Simulation summary

crystal, space group, case, method, remark, result
"indium zinc oxide (amorphous, 1 In per 2 Zn)", -, "Zn atom (with a share of the trapped electrons; neighbours O at 2.00, 2.08 and 2.24 Å; nearest metal Zn at 2.44 Å; 1.53 Å from the defect) at an O vacancy (charge 0; the missing O was bonded to 3 Zn; nearest metals Zn at 1.5 Å, Zn at 1.7 Å, Zn at 1.7 Å, Zn at 2.9 Å and Zn at 3.2 Å)", DFT-r2SCAN, "such values missed their lab check; a learned potential made the glass; the sign means little, as η is near 1", quadrupole coupling C_Q of ⁶⁷Zn -21.0 MHz; field-gradient asymmetry η 0.98
Al₈SbAs₇, "F-43m, No. 216", "carbon interstitial, ordered alloy", DD-RSH-CAM, a charge may not be stable; a lower state may be missing; this method missed its lab check, lowest stable charge -2 e